According to rev-vdW-DF2, the (111) surface of L12 Mn3Sb (Pm-3m) (6.5 Å film) has a density of states within about 0.2 eV of the Fermi energy of 1.409 states/eV per atom, a spin polarisation in the vicinity of the Fermi level of -31.08 % and a maximum atom-resolved spin moment of 3.057 Bohr magnetons.
At the r2SCAN level, hexagonal Sc₃RuAl₃Sn₂ (P6̄2m, no. 189) shows a density of states within about 0.2 eV of the Fermi energy of 0.273 states/eV per atom.
According to r2SCAN, monoclinic Zr₂NbTe₆ (C2/m, no. 12) has a density of states within about 0.2 eV of the Fermi energy of 0.481 states/eV per atom.
According to r2SCAN, the tetragonal Ti₂Fe(110) surface (I4/mmm, no. 139) (film thickness 6.3 Å) has a density of states within about 0.2 eV of the Fermi energy of 0.853 states/eV per atom.
According to HSE06, the (100) surface of NiCu (Pnma) (7.0 Å film) has a density of states within about 0.2 eV of the Fermi energy of 0.238 states/eV per atom, a spin polarisation in the vicinity of the Fermi level of 5.07 % and a maximum atom-resolved spin moment of 0.972 Bohr magnetons.
According to LDA, tetragonal MgTi (P4/nmm, no. 129) has a density of states within about 0.2 eV of the Fermi energy of 0.585 states/eV per atom and a mean magnitude of the group velocity on the Fermi surface of 3.053 10⁵ m/s.
At the rVV10 level, a nanosheet of orthorhombic GeSeTe (Pmm2, no. 25) (3L) shows a density of states within about 0.2 eV of the Fermi energy of 0.432 states/eV per atom.
At the HSE06 level, the monoclinic Y₅TeSe₅(010) surface (C2/m, no. 12) (film thickness 8.6 Å) shows a density of states within about 0.2 eV of the Fermi energy of 0.293 states/eV per atom.
At the WC level, the tetragonal Pd₇GaAs₂(100) surface (I4/mmm, no. 139) (film thickness 3.9 Å) shows a density of states within about 0.2 eV of the Fermi energy of 0.564 states/eV per atom.
According to HSE06+D3(BJ), a nanosheet of monoclinic MoVS₃Se (Cm, no. 8) (2L) has a density of states within about 0.2 eV of the Fermi energy of 0.328 states/eV per atom.
At the r2SCAN level, the orthorhombic Pd₃CuZn(001) surface (Cmcm, no. 63) (film thickness 6.1 Å) shows a density of states within about 0.2 eV of the Fermi energy of 0.504 states/eV per atom.
According to HSE06, the monoclinic VNiGe(010) surface (P2₁/m, no. 11) (film thickness 12.1 Å) has a density of states within about 0.2 eV of the Fermi energy of 0.495 states/eV per atom.
At the r2SCAN level, the rhombohedral Au₂GeSb(112̄0) surface (R3̄m, no. 166) (film thickness 7.9 Å) shows a density of states within about 0.2 eV of the Fermi energy of 0.470 states/eV per atom.
According to PBEsol, the tetragonal Ti₅Mn₄Cu(110) surface (P4/mmm, no. 123) (film thickness 4.2 Å) has a density of states within about 0.2 eV of the Fermi energy of 1.205 states/eV per atom, a spin polarisation in the vicinity of the Fermi level of -26.90 % and a maximum atom-resolved spin moment of 1.960 Bohr magnetons.
At the r2SCAN+rVV10 level, the trigonal Ni₃AuInBi(112̄0) surface (P3m1, no. 156) (film thickness 4.4 Å) shows a density of states within about 0.2 eV of the Fermi energy of 0.848 states/eV per atom.
According to PBEsol, the hexagonal Mg₂CuAl(112̄0) surface (P6₃/mmc, no. 194) (film thickness 10.9 Å) has a density of states within about 0.2 eV of the Fermi energy of 0.350 states/eV per atom.